Simulation summary

Q: What does ωB97M-V//ωB97X-D3(BJ) give for gaseous AsH2(NEtMe) (name: (ethylmethylamino)arsine) (remark: the ion is at best metastable)?
A: The contribution of arsenic 4p atomic orbitals to the molecular orbital holding the excess electron in the relaxed anion is 70 %, the contribution of nitrogen 2p atomic orbitals to the molecular orbital holding the excess electron in the relaxed anion is 17 %, the added-electron orbital character not attributable to occupied free-atom shells (geometry-optimized anion) is 6 % and the r_rms of the extra electron's orbital in the relaxed anion is 2.2 Å.

Task: estimate the ωB97M-V//ωB97X-D3(BJ) result for gaseous AsN (name: arsenic mononitride).
Answer: contribution of arsenic 4p atomic orbitals to the molecular orbital holding the excess electron in the relaxed anion 56 %, contribution of nitrogen 2p atomic orbitals to the molecular orbital holding the excess electron in the relaxed anion 37 %, added-electron orbital character not attributable to occupied free-atom shells (geometry-optimized anion) 7 % and r_rms of the extra electron's orbital in the relaxed anion 2.0 Å